Within LAK on r2SCAN geometries, a Zn atom (bonded to 4 O; 3.72 Å from the defect) at an O vacancy (charge +2; the missing O was bonded to 3 In and 1 Zn; nearest metals In at 2.2 Å, Zn at 2.3 Å, In at 2.4 Å, In at 2.6 Å and Ga at 3.1 Å) in InGaZnO$_{4}$ with an amorphous structure (remark: such values missed their lab check; a learned potential made the glass) is found to have a ⁶⁷Zn quadrupole coupling constant (C_Q) of 22.4 MHz.